| Formula | Symmetry | Theory | Result |
|---|---|---|---|
| Cu<sub>2</sub>NiTi<sub>3</sub>(PO<sub>4</sub>)<sub>6</sub> | P1 | r2SCAN+U | Bader partial charge averaged over Cu sites 1.39 e; Bader partial charge averaged over Ni sites 1.47 e; Bader partial charge averaged over Ti sites 2.48 e; Bader partial charge averaged over P sites 3.90 e; Bader partial charge averaged over O sites -1.46 e |
| SrMnAs2 | P4/nmm | r2SCAN meta-GGA | Bader partial charge averaged over Sr sites 1.42 e; Bader partial charge averaged over Mn sites 0.74 e; Bader partial charge averaged over As sites -1.08 e |
| Ce5Cm3N8 | R-3m | r2SCAN meta-GGA | Bader partial charge averaged over Ce sites 1.79 e; ⟨q<sub>Bader</sub>⟩(Cm) 1.69 e; Bader partial charge averaged over N sites -1.76 e |
| YAuGa6 | P4/mmm | r2SCAN meta-GGA | Bader partial charge averaged over Y sites 1.69 e; Bader partial charge averaged over Au sites -1.11 e; Bader partial charge averaged over Ga sites -0.10 e |
| Zr<sub>2</sub>Co<sub>5</sub>B<sub>4</sub> | Fmmm | r2SCAN meta-GGA | Bader partial charge averaged over Zr sites 1.74 e; Bader partial charge averaged over Co sites -0.32 e; Bader partial charge averaged over B sites -0.47 e |
| La<sub>4</sub>MgRu<sub>2</sub> | P1 | r2SCAN meta-GGA | Bader partial charge averaged over La sites 0.84 e; Bader partial charge averaged over Mg sites 0.22 e; Bader partial charge averaged over Ru sites -1.79 e |
| CsUV<sub>3</sub>O<sub>11</sub> | P2<sub>1</sub>/c | r2SCAN+rVV10 | Bader partial charge averaged over Cs sites 0.92 e; Bader partial charge averaged over U sites 3.04 e; Bader partial charge averaged over V sites 2.33 e; Bader partial charge averaged over O sites -0.99 e |
| Na<sub>6</sub>Be<sub>8</sub>O<sub>11</sub> | P-1 | r2SCAN meta-GGA | Bader partial charge averaged over Na sites 0.88 e; Bader partial charge averaged over Be sites 1.74 e; Bader partial charge averaged over O sites -1.75 e |
| Na3Li2TlI6 | C2/m | r2SCAN+rVV10 | Bader partial charge averaged over Na sites 0.87 e; Bader partial charge averaged over Li sites 0.92 e; Bader partial charge averaged over Tl sites 0.55 e; Bader partial charge averaged over I sites -0.83 e |
| PbPaCl<sub>6</sub> | C2/m | r2SCAN+rVV10 | Bader partial charge averaged over Pb sites 1.38 e; Bader partial charge averaged over Pa sites 2.49 e; Bader partial charge averaged over Cl sites -0.65 e |
| Co<sub>4</sub>Ni<sub>15</sub>Zn | P4/mmm | r2SCAN meta-GGA | Bader partial charge averaged over Co sites 0.22 e; Bader partial charge averaged over Ni sites -0.08 e; Bader partial charge averaged over Zn sites 0.30 e |
| Th2Ni17-type Lu<sub>2</sub>Fe<sub>17</sub> | - | r2SCAN meta-GGA | Bader partial charge averaged over Lu sites 1.61 e; Bader partial charge averaged over Fe sites -0.19 e |
| NiMn<sub>2</sub>Se<sub>4</sub> | C2/m | r2SCAN meta-GGA | Bader partial charge averaged over Ni sites 0.62 e; Bader partial charge averaged over Mn sites 1.16 e; Bader partial charge averaged over Se sites -0.73 e |
| Ba3Ga2Sn4 | C2/m | r2SCAN meta-GGA | Bader partial charge averaged over Ba sites 1.22 e; Bader partial charge averaged over Ga sites -0.23 e; Bader partial charge averaged over Sn sites -0.80 e |
| KCuSnCl<sub>6</sub> | P-31c | r2SCAN+rVV10 | Bader partial charge averaged over K sites 0.87 e; Bader partial charge averaged over Cu sites 0.74 e; Bader partial charge averaged over Sn sites 2.11 e; Bader partial charge averaged over Cl sites -0.62 e |
| columbite-type CaNb<sub>2</sub>O<sub>6</sub> | - | r2SCAN meta-GGA | Bader partial charge averaged over Ca sites 1.65 e; Bader partial charge averaged over Nb sites 2.84 e; Bader partial charge averaged over O sites -1.22 e |
| Sr<sub>2</sub>NiRhO<sub>6</sub> | I4/m | r2SCAN+U | Bader partial charge averaged over Sr sites 1.64 e; Bader partial charge averaged over Ni sites 1.41 e; Bader partial charge averaged over Rh sites 1.96 e; Bader partial charge averaged over O sites -1.11 e |
| Ta<sub>2</sub>CrMn<sub>8</sub>Al | Cm | r2SCAN meta-GGA | Bader partial charge averaged over Ta sites 0.60 e; Bader partial charge averaged over Cr sites 0.42 e; Bader partial charge averaged over Mn sites -0.30 e; Bader partial charge averaged over Al sites 0.76 e |
| Sc2CuZn | P4/mmm | r2SCAN meta-GGA | Bader partial charge averaged over Sc sites 1.48 e; Bader partial charge averaged over Cu sites -1.58 e; Bader partial charge averaged over Zn sites -1.38 e |
| TiW<sub>4</sub>Cr | C2/m | r2SCAN meta-GGA | Bader partial charge averaged over Ti sites 1.28 e; Bader partial charge averaged over W sites -0.38 e; Bader partial charge averaged over Cr sites 0.23 e |
| YAu<sub>4</sub>Bi | P6/mmm | r2SCAN meta-GGA | Bader partial charge averaged over Y sites 1.83 e; Bader partial charge averaged over Au sites -0.54 e; Bader partial charge averaged over Bi sites 0.34 e |
| CaYGa<sub>4</sub> | P6/mmm | r2SCAN meta-GGA | Bader partial charge averaged over Ca sites 1.41 e; Bader partial charge averaged over Y sites 1.66 e; Bader partial charge averaged over Ga sites -0.77 e |
| ScZrCo | Cm | r2SCAN meta-GGA | Bader partial charge averaged over Sc sites 1.28 e; Bader partial charge averaged over Zr sites 0.61 e; Bader partial charge averaged over Co sites -1.89 e |
| Zn3Ga | Pm-3m | r2SCAN meta-GGA | Bader partial charge averaged over Zn sites 0.04 e; Bader partial charge averaged over Ga sites -0.12 e |
| ordered Hf<sub>0.5</sub>Ti<sub>0.5</sub>N | R-3m | r2SCAN meta-GGA | Bader partial charge averaged over Hf sites 2.10 e; Bader partial charge averaged over Ti sites 1.77 e; Bader partial charge averaged over N sites -1.94 e |
| FrYS<sub>4</sub> | P4/nbm | r2SCAN+rVV10 | Bader partial charge averaged over Fr sites 0.82 e; Bader partial charge averaged over Y sites 2.00 e; Bader partial charge averaged over S sites -0.70 e |
| RbCo(SeO4)2 | P-1 | r2SCAN+U | Bader partial charge averaged over Rb sites 0.91 e; Bader partial charge averaged over Co sites 1.87 e; Bader partial charge averaged over Se sites 2.98 e; Bader partial charge averaged over O sites -1.09 e |
| AgNi<sub>2</sub>AuO<sub>4</sub> | P-6m2 | r2SCAN+U | Bader partial charge averaged over Ag sites 0.57 e; Bader partial charge averaged over Ni sites 1.42 e; Bader partial charge averaged over Au sites 0.58 e; Bader partial charge averaged over O sites -1.00 e |
| CsSrBiBr<sub>6</sub> | P312 | r2SCAN+rVV10 | Bader partial charge averaged over Cs sites 0.87 e; Bader partial charge averaged over Sr sites 1.59 e; Bader partial charge averaged over Bi sites 1.55 e; Bader partial charge averaged over Br sites -0.67 e |
| Ba<sub>4</sub>Ce<sub>3</sub>O<sub>10</sub> | I4/mmm | r2SCAN meta-GGA | Bader partial charge averaged over Ba sites 1.58 e; Bader partial charge averaged over Ce sites 2.30 e; Bader partial charge averaged over O sites -1.32 e |
| Li<sub>3</sub>CmI<sub>6</sub> | C2 | r2SCAN+rVV10 | Bader partial charge averaged over Li sites 0.91 e; ⟨q<sub>Bader</sub>⟩(Cm) 1.79 e; Bader partial charge averaged over I sites -0.75 e |
| Ba<sub>3</sub>O<sub>2</sub>(AsO<sub>4</sub>) | Cmc2<sub>1</sub> | r2SCAN meta-GGA | Bader partial charge averaged over Ba sites 1.60 e; Bader partial charge averaged over As sites 2.75 e; Bader partial charge averaged over O sites -1.26 e |